Simulation summary

unsupported (101) nanosheet comprising 8 cationic layers of orthorhombic Pca21-HfO2, polar direction c, strained -1.5% along both in-plane directions, no surface passivation by one-shot HSE06 on r2SCAN+rVV10 orbitals and geometries (remark: not checked against measurements; it may have no barrier to the lower form; only metastable; the k-mesh can miss a band edge) => ionization potential (IP) on the positive-polarization side 4.71 eV, ionization energy of the negative polar surface 7.58 eV, electron affinity of the positive polar surface 1.40 eV, EA (negative polar face) 4.27 eV, calculated bandgap (counting any surface states) 3.31 eV
a free-standing (100) film of 6 cation layers cut from polar orthorhombic (Pca21) ZrO2, polar axis c, 1×2 cell, bare, doped with 1 Hf for Zr per 51 Å² cell, dopants in the middle layers by one-shot HSE06 on r2SCAN+rVV10 orbitals and geometries (remark: not checked against measurements; the doped film is only metastable; the k-mesh can miss a band edge) => average ionization potential of the two surfaces 8.33 eV, electron affinity E_vac − E_C (avg. of both sides) 3.13 eV, calculated bandgap (counting any surface states) 5.20 eV